Computed values

transition-state theory on r²SCAN+rVV10 run on organosilicate glass (SiCOH) with one methyl group to three Si (modelled as Si30C10O55H30), one HCl molecule, at one cell's bottleneck, centred 1.07 Å from the nearest atom of the undisturbed glass, closest contact H to O 1.76 Å (remark: not checked against measurements; the glass is a bond-switching model; one of the path's saddles is unconfirmed, so the barrier may be too low; the top is approximate, as no saddle converged; uncertain by an order of magnitude or more; a real film may be far more permeable) finished: base-10 logarithm of the gas permeability of that cell in mol/(m·s·Pa) at 200 °C in the dilute limit = -18.2, base-10 logarithm of the gas permeability of that cell in mol/(m·s·Pa) at 400 °C in the dilute limit = -17.2